Calculations on interstitial H at the asymmetric 52.2° grain boundary (3 -4 0)/(2 -11 10) (Σ75) in fcc Cu (site ranked 18 of 151 from the most stable by a learned potential, 1.04 solute atoms per nm²) with RPBE (remark: not checked against measurements; may depend on the cell's size) yield a segregation energy from its most stable site in bulk Cu (negative if bound) of -0.11 eV.